{"compound": "Ti(NMe2)4 adsorbed on bare β-Si3N4(0001)", "system": "coverage 0.67 per nm², reacted: split into TiC6H18N3 (on N and Si) and C2H6N (on Si), 1 Ti-N bond opened", "method": "r²SCAN+rVV10", "remark": "not checked against measurements; the surface is metastable, as it has a lower form; other products may be lower", "adsorption energy of the reacted state relative to the gas-phase molecule (negative if exothermic) [eV]": -7.00}
{"compound": "amorphous Al2O3 bearing 7.2 fluorine atoms per square nanometer", "system": "C atom (bonded to 2 F and C; C-F 1.30 Å, C-C 1.33 Å) of intact adsorbed hexafluorobutadiene, adsorption density 0.90 nm⁻²", "method": "HSE06 ΔSCF on r²SCAN+rVV10 geometries", "remark": "not checked against measurements; one small patch, and a learned potential made the glass; the surface is metastable, as it has a lower form", "C 1s XPS chemical shift referenced to the C atom bonded to C and 2 F in the free C4F6 molecule [eV]": 0.80}
{"compound": "gallium arsenide (GaAs)", "space_group": "F-43m, No. 216", "system": "Cu on Ga's site at the As core of the perfect 60° dislocation, Burgers vector 1/2⟨110⟩, line along ⟨110⟩, glide plane (111), core structure: glide set, with a 5/7 ring and a single period, one defect per 16.0 Å of line", "method": "DFT (r2SCAN)", "remark": "this method missed its lab check in Si", "binding energy to the dislocation (positive = attractive) at a Fermi level 0.16 eV above the VBM [eV]": 1.10, "binding energy to the dislocation (positive = attractive) at a Fermi level 0.72 eV above the VBM [eV]": 0.37}
{"compound": "the reaction RuO3(OH)* → RuO4* + H* on Al/Ru-terminated RuAl(110)", "method": "rev-vdW-DF2", "breaking O-H bond distance at the TS [angstrom]": 1.32, "magnitude of the imaginary vibrational wavenumber at the saddle point, slab kept rigid [cm-1]": 1391, "net atomic Bader charges summed over the adsorbate in the transition state [e]": -4.54, "ZPE(TS) − ZPE(reactant state) [eV]": -0.20}
{"compound": "free-standing single layer of 1T-HfS2 with one adsorbed cobalt atom", "method": "r²SCAN+rVV10 with spin–orbit coupling", "remark": "depends on the cell's size; such values missed their lab check", "transition level ε(1−/0) measured from the VBM [eV]": 1.61, "transition level ε(1−/0) measured down from the CBM [eV]": -0.05, "Fermi-level position of the 0/-1 charge-state transition, with the vacuum level as zero [eV]": -5.03}
{"compound": "C-type Y2O3", "system": "(Si_{Y} + V_{O}) complex, charge +2, spin 1/2, on the Y site with 6 O at a mean 2.28 Å, about C1 symmetry, nucleus: Y with 5 O at 2.20 to 2.51 Å, 4.01 Å from the atom with the most spin", "method": "PBEsol on HSE06 geometries", "remark": "hardly checked against measurements for such a metal; the orbital term is left out, and may be large; the isotropic part lacks core polarization", "isotropic hyperfine constant a of yttrium-89 [MHz]": -68.4, "Y-89 axial HFCC b (A∥ = a_iso + 2b) [MHz]": -4.93}
{"compound": "amorphous phase of In-Ga-Zn-O with 3:2:1 cation stoichiometry", "system": "O atom (neighbours Ga at 2.02 Å (which has 5 O), In at 2.09 Å (5 O), In at 2.12 Å (4 O), In at 2.35 Å (6 O)), undefected host, quenched structure no. 5", "method": "r²SCAN ΔSCF", "remark": "not checked against measurements; a learned potential made the glass", "ΔBE(O 1s) relative to the O mean in the defect-free film [eV]": -0.11}
{"compound": "amorphous Ga-Zn mixed oxide with a molar Ga-to-Zn ratio of 1:2", "system": "O atom (bonded to 1 Ga and 2 Zn at 1.83 to 1.85 Å), undefected host, quenched structure no. 7", "method": "r²SCAN with semicore states", "remark": "such values missed their lab check; a learned potential made the glass", "¹⁷O quadrupole coupling constant (C_Q) [MHz]": 5.46}